DFT results

compound; case; theory; remark; result
aqueous [Ce(O2)(H2O)6]²⁺; "distorted dodecahedral, singlet, ligand bound by 2 O; ligand, in any protonation state: peroxide"; B3LYP-D4/C-PCM with no outer waters; a structure keeps a stray imaginary mode; "bond length from Ce to the ligand's O 2.133 Å; shortest bond length from Ce to water 2.489 Å; longest bond length from Ce to water 2.546 Å"
aqueous [Ce(HO2)(OH)(H2O)5]⁺; "distorted dodecahedral, doublet, ligand bound by 1 O and 1 OH, protonated at coordinated O; ligand, in any protonation state: peroxide"; B3LYP-D4/C-PCM with no outer waters; -; "bond length from Ce to the ligand's O 2.371 Å; bond length from Ce to the ligand's OH 2.625 Å; bond length from Ce to hydroxide 2.241 Å; shortest bond length from Ce to water 2.619 Å; longest bond length from Ce to water 2.638 Å"